Calculated properties

Crystal  Space group  Functional  Result
tetragonal Sc2RhPd  P4/mmm, tetragonal  r²SCAN  interband part of Im ε(ω) at a photon energy of 0.5 eV 59; interband part of Im ε(ω) at a photon energy of 0.75 eV 41; interband part of Im ε(ω) at a photon energy of 1 eV 21; interband part of Im ε(ω) at a photon energy of 1.25 eV 13; interband part of Im ε(ω) at a photon energy of 1.5 eV 9.6; interband part of Im ε(ω) at a photon energy of 2 eV 9.1
Ti2MoGe  P4/mmm  r²SCAN  interband part of Im ε(ω) at a photon energy of 0.5 eV 43; interband part of Im ε(ω) at a photon energy of 0.75 eV 32; interband part of Im ε(ω) at a photon energy of 1 eV 34; interband part of Im ε(ω) at a photon energy of 1.25 eV 35; interband part of Im ε(ω) at a photon energy of 1.5 eV 27; interband part of Im ε(ω) at a photon energy of 2 eV 29
monoclinic La3Pd2Zn4  C2/m, monoclinic  r²SCAN  interband part of Im ε(ω) at a photon energy of 0.5 eV 95; interband part of Im ε(ω) at a photon energy of 0.75 eV 66; interband part of Im ε(ω) at a photon energy of 1 eV 47; interband part of Im ε(ω) at a photon energy of 1.25 eV 32; interband part of Im ε(ω) at a photon energy of 1.5 eV 22; interband part of Im ε(ω) at a photon energy of 2 eV 8.3
Y4Ge3Si  Pmm2  r²SCAN  interband part of Im ε(ω) at a photon energy of 3 eV 16; interband part of Im ε(ω) at a photon energy of 5 eV 9.3
tetragonal NbPdGa2  P4/mmm, tetragonal  r²SCAN  interband part of Im ε(ω) at a photon energy of 0.5 eV 29; interband part of Im ε(ω) at a photon energy of 0.75 eV 34; interband part of Im ε(ω) at a photon energy of 1 eV 34; interband part of Im ε(ω) at a photon energy of 1.25 eV 29; interband part of Im ε(ω) at a photon energy of 1.5 eV 25; interband part of Im ε(ω) at a photon energy of 2 eV 19
Mg5CuIn4  P4/mmm  r²SCAN  interband part of Im ε(ω) at a photon energy of 0.5 eV 63; interband part of Im ε(ω) at a photon energy of 0.75 eV 26; interband part of Im ε(ω) at a photon energy of 1 eV 44; interband part of Im ε(ω) at a photon energy of 1.25 eV 54; interband part of Im ε(ω) at a photon energy of 1.5 eV 26; interband part of Im ε(ω) at a photon energy of 2 eV 15
Sc4SbTe4  C2/m  r²SCAN+rVV10  interband part of Im ε(ω) at a photon energy of 0.5 eV 4.4; interband part of Im ε(ω) at a photon energy of 0.75 eV 3.4; interband part of Im ε(ω) at a photon energy of 1 eV 2.3; interband part of Im ε(ω) at a photon energy of 1.25 eV 4.2; interband part of Im ε(ω) at a photon energy of 1.5 eV 6.6; interband part of Im ε(ω) at a photon energy of 2 eV 9.9
orthorhombic Ca5LaAg6  Cmmm, orthorhombic  r²SCAN  interband part of Im ε(ω) at a photon energy of 0.5 eV 81; interband part of Im ε(ω) at a photon energy of 0.75 eV 25; interband part of Im ε(ω) at a photon energy of 1 eV 11; interband part of Im ε(ω) at a photon energy of 1.25 eV 6.0; interband part of Im ε(ω) at a photon energy of 1.5 eV 4.8; interband part of Im ε(ω) at a photon energy of 2 eV 11
tetragonal LaPtAlN  P4/nmm, tetragonal  r²SCAN  interband part of Im ε(ω) at a photon energy of 3 eV 7.8; interband part of Im ε(ω) at a photon energy of 5 eV 7.1
tetragonal Ti2CoCu  P4/mmm, tetragonal  r²SCAN  interband part of Im ε(ω) at a photon energy of 0.5 eV 63; interband part of Im ε(ω) at a photon energy of 0.75 eV 50; interband part of Im ε(ω) at a photon energy of 1 eV 26; interband part of Im ε(ω) at a photon energy of 1.25 eV 16; interband part of Im ε(ω) at a photon energy of 1.5 eV 14; interband part of Im ε(ω) at a photon energy of 2 eV 13
cubic YScGaAl  F-43m, cubic  r²SCAN  interband part of Im ε(ω) at a photon energy of 3 eV 17; interband part of Im ε(ω) at a photon energy of 5 eV 7.9
cubic Ca3Pd4Al4  I-43m, cubic  r²SCAN  interband part of Im ε(ω) at a photon energy of 3 eV 7.3; interband part of Im ε(ω) at a photon energy of 5 eV 3.9
NiPt2Ag  R-3m  r²SCAN  interband part of Im ε(ω) at a photon energy of 0.5 eV 65; interband part of Im ε(ω) at a photon energy of 0.75 eV 46; interband part of Im ε(ω) at a photon energy of 1 eV 32; interband part of Im ε(ω) at a photon energy of 1.25 eV 27; interband part of Im ε(ω) at a photon energy of 1.5 eV 22; interband part of Im ε(ω) at a photon energy of 2 eV 15
orthorhombic LaPtZn4  Pmma, orthorhombic  r²SCAN  interband part of Im ε(ω) at a photon energy of 0.5 eV 83; interband part of Im ε(ω) at a photon energy of 0.75 eV 53; interband part of Im ε(ω) at a photon energy of 1 eV 35; interband part of Im ε(ω) at a photon energy of 1.25 eV 23; interband part of Im ε(ω) at a photon energy of 1.5 eV 20; interband part of Im ε(ω) at a photon energy of 2 eV 18
monoclinic AsTeO5  C2/c, monoclinic  r²SCAN  interband part of Im ε(ω) at a photon energy of 3 eV 0.95; interband part of Im ε(ω) at a photon energy of 5 eV 1.9
monoclinic CuAuZn3  P2_1/m, monoclinic  r²SCAN  interband part of Im ε(ω) at a photon energy of 0.5 eV 70; interband part of Im ε(ω) at a photon energy of 0.75 eV 53; interband part of Im ε(ω) at a photon energy of 1 eV 35; interband part of Im ε(ω) at a photon energy of 1.25 eV 29; interband part of Im ε(ω) at a photon energy of 1.5 eV 28; interband part of Im ε(ω) at a photon energy of 2 eV 21
tetragonal CaNiGe  P4/nmm, tetragonal  r²SCAN  interband part of Im ε(ω) at a photon energy of 3 eV 7.4; interband part of Im ε(ω) at a photon energy of 5 eV 6.3
W3Cr  Fm-3m  r²SCAN  interband part of Im ε(ω) at a photon energy of 3 eV 25; interband part of Im ε(ω) at a photon energy of 5 eV 21
rhombohedral AuIn3Sn2S8  R3m, rhombohedral  r²SCAN  interband part of Im ε(ω) at a photon energy of 0.5 eV 0.28; interband part of Im ε(ω) at a photon energy of 0.75 eV 0.50; interband part of Im ε(ω) at a photon energy of 1 eV 7.5; interband part of Im ε(ω) at a photon energy of 1.25 eV 6.0; interband part of Im ε(ω) at a photon energy of 1.5 eV 2.9; interband part of Im ε(ω) at a photon energy of 2 eV 4.8
NiIrO4  Cmmm  r²SCAN+U  interband part of Im ε(ω) at a photon energy of 3 eV 4.4; interband part of Im ε(ω) at a photon energy of 5 eV 3.0
tetragonal Au2PdAl  P4/mmm, tetragonal  r²SCAN  interband part of Im ε(ω) at a photon energy of 0.5 eV 26; interband part of Im ε(ω) at a photon energy of 0.75 eV 13; interband part of Im ε(ω) at a photon energy of 1 eV 18; interband part of Im ε(ω) at a photon energy of 1.25 eV 21; interband part of Im ε(ω) at a photon energy of 1.5 eV 16; interband part of Im ε(ω) at a photon energy of 2 eV 13
tetragonal ZrCuGeAs  P4/nmm, tetragonal  r²SCAN  interband part of Im ε(ω) at a photon energy of 0.5 eV 46; interband part of Im ε(ω) at a photon energy of 0.75 eV 38; interband part of Im ε(ω) at a photon energy of 1 eV 27; interband part of Im ε(ω) at a photon energy of 1.25 eV 22; interband part of Im ε(ω) at a photon energy of 1.5 eV 22; interband part of Im ε(ω) at a photon energy of 2 eV 19
monoclinic Y2Ag3SnS6  C2/m, monoclinic  r²SCAN  interband part of Im ε(ω) at a photon energy of 3 eV 4.4; interband part of Im ε(ω) at a photon energy of 5 eV 10
monoclinic La2W2C3  C2/m, monoclinic  r²SCAN  interband part of Im ε(ω) at a photon energy of 0.5 eV 45; interband part of Im ε(ω) at a photon energy of 0.75 eV 37; interband part of Im ε(ω) at a photon energy of 1 eV 29; interband part of Im ε(ω) at a photon energy of 1.25 eV 28; interband part of Im ε(ω) at a photon energy of 1.5 eV 22; interband part of Im ε(ω) at a photon energy of 2 eV 13
tetragonal LaTeS  P4/nmm, tetragonal  r²SCAN+rVV10  interband part of Im ε(ω) at a photon energy of 0.5 eV 6.4; interband part of Im ε(ω) at a photon energy of 0.75 eV 2.0; interband part of Im ε(ω) at a photon energy of 1 eV 1.2; interband part of Im ε(ω) at a photon energy of 1.25 eV 1.9; interband part of Im ε(ω) at a photon energy of 1.5 eV 2.3; interband part of Im ε(ω) at a photon energy of 2 eV 3.0
monoclinic Li2Cu2HfTe4  C2/m, monoclinic  r²SCAN+rVV10  interband part of Im ε(ω) at a photon energy of 0.5 eV 2.3; interband part of Im ε(ω) at a photon energy of 0.75 eV 2.0; interband part of Im ε(ω) at a photon energy of 1 eV 2.0; interband part of Im ε(ω) at a photon energy of 1.25 eV 2.8; interband part of Im ε(ω) at a photon energy of 1.5 eV 7.5; interband part of Im ε(ω) at a photon energy of 2 eV 11
monoclinic Ba2Ir2Sn2B  C2/m, monoclinic  r²SCAN  interband part of Im ε(ω) at a photon energy of 0.5 eV 14; interband part of Im ε(ω) at a photon energy of 0.75 eV 21; interband part of Im ε(ω) at a photon energy of 1 eV 24; interband part of Im ε(ω) at a photon energy of 1.25 eV 21; interband part of Im ε(ω) at a photon energy of 1.5 eV 15; interband part of Im ε(ω) at a photon energy of 2 eV 9.9
tetragonal Ti2MnIr  P4/mmm, tetragonal  r²SCAN  interband part of Im ε(ω) at a photon energy of 3 eV 27; interband part of Im ε(ω) at a photon energy of 5 eV 13
tetragonal YHfCu2  P4/mmm, tetragonal  r²SCAN  interband part of Im ε(ω) at a photon energy of 0.5 eV 32; interband part of Im ε(ω) at a photon energy of 0.75 eV 34; interband part of Im ε(ω) at a photon energy of 1 eV 38; interband part of Im ε(ω) at a photon energy of 1.25 eV 24; interband part of Im ε(ω) at a photon energy of 1.5 eV 15; interband part of Im ε(ω) at a photon energy of 2 eV 12
AgCuSb2Se4  C2  r²SCAN+rVV10  interband part of Im ε(ω) at a photon energy of 3 eV 16; interband part of Im ε(ω) at a photon energy of 5 eV 8.3
beta-AuSe  C2/m  r²SCAN+rVV10  interband part of Im ε(ω) at a photon energy of 3 eV 5.3; interband part of Im ε(ω) at a photon energy of 5 eV 13
tetragonal Fe2NiCuN  P4/mmm, tetragonal  r²SCAN  interband part of Im ε(ω) at a photon energy of 0.5 eV 55; interband part of Im ε(ω) at a photon energy of 0.75 eV 32; interband part of Im ε(ω) at a photon energy of 1 eV 25; interband part of Im ε(ω) at a photon energy of 1.25 eV 18; interband part of Im ε(ω) at a photon energy of 1.5 eV 15; interband part of Im ε(ω) at a photon energy of 2 eV 15